With ωB97M-V with measured sublimation enthalpies, we obtain for the reaction MoO2I2(g) + 1/2 chd(g) → Mo(s) + 1/3 C6H6(g) + CO2(g) + 2 HI(g) (chd: 1,3-cyclohexadiene) (remark: this method missed its lab check) a heat of reaction at 298 K (ΔH) of -0.51 eV. With CCSD(T) with measured sublimation enthalpies, we obtain for the reaction Ru(Me-amd)2(CO)2(g) + SiH4(g) → Ru(s) + SiH3N(C(CH3)(NCH3))(CH3)(g) + CH3NHCHCH2(g) + CH2NH(g) + 2 CO(g) (Me-amd: N,N'-dimethylacetamidinate) a heat of reaction at 298 K (ΔH) of 1.74 eV.